Calculated properties

rhombohedral LaAlO3 (R-3c), Sb on Al's site, charge +2, atom: O with 1 Al at 1.93 Å, 1 Sb at 1.95 Å and 4 La at 2.54 to 3.04 Å, 1.9 Å from the defect by PBEsol ΔSCF on r2SCAN geometries (remark: such values missed their lab check) → core-level O 1s binding-energy shift (relative to the perfect crystal) 1.09 eV
low-density amorphous structure of InGaZnO4 at 5.24 grams per cubic centimetre, O atom (of those within 4 Å) whose 1s level changes most at an O vacancy holding one H (charge -1; with two electrons trapped on metals) by r2SCAN ΔSCF (remark: not checked against measurements; a learned potential made the glass; without the cell's charged background, about 0.2 eV higher per unit of positive charge; some sites may ionize in a larger cell; some sites include a lasting rearrangement of the glass; most sites are probably less stable than at charge +1) → core-level O 1s binding-energy shift (relative to its element's mean in the defect-free film, mean over the 4 sites where it's bonded to 2 In and 2 Zn) -0.42 eV, core-level O 1s binding-energy shift (relative to its element's mean in the defect-free film, mean over the 5 sites where it's bonded to 1 In, 1 Ga and 1 Zn) -0.37 eV